Calculated properties

When Ga$_{2}$Al$_{3}$Se$_{8}$ [C2/m] is calculated with optPBE-vdW, the E$_{form}$ is -0.67 eV/atom. We ran r²SCAN+D3(BJ) on CaMg7O8 [P3m1] and found that its E$_{form}$ is -2.89 eV/atom. We ran vdW-DF2 on L12 Pt3Pb [Pm-3m] and found that its E$_{form}$ is -0.05 eV/atom. We ran SevenNet-l3i5 (machine-learned potential) on Ba$_{2}$ZnO$_{3}$ [Immm] and found that its E$_{form}$ is -2.12 eV/atom.